Simulation summary

a-InGaO (In:Ga = 1:2), O atom (bonded to 3 In and 1 Ga; to 2 In and 1 Ga without the defect; 2.74 Å from the defect) at an O vacancy (charge +2; the missing O was bonded to 4 In; nearest metals In at 2.0 Å, In at 2.2 Å, In at 2.5 Å, Ga at 3.2 Å and In at 3.5 Å) by HSE06 on r²SCAN geometries (remark: such values missed their lab check; a learned potential made the glass; includes a lasting rearrangement of the glass) => quadrupole coupling C_Q of ¹⁷O 6.48 MHz